| Crystal | Space group | System | Theory | V/N [Å3/atom] |
|---|---|---|---|---|
| Ag$_{2}$Rb$_{2}$SeTe | P-6m2 | -1% biaxial strain in the (10-10) plane | r2SCAN+SOC | 31.7 |
| Hg$_{2}$CdMgS$_{4}$ | Cm | - | DFT-r2SCAN | 25.0 |